Simulation summary

formula & space group & system & method & remark & result \\
\hline
SrCuAs & No. 194 & - & r2SCAN with HSE06 band edges & only lower bounds & Fermi-level limit for hole doping measured upward from the top of the valence band -2.26 eV; n-type doping limit (E_CBM − EF) 0.32 eV \\
Ba5ZrN4F2 & No. 38 & (100) face, top layer BaF2, then Ba2N, from the bulk band edges & r2SCAN & The ionisation energy lies outside the usual range, so it may be wrong & ionization potential 1.68 eV \\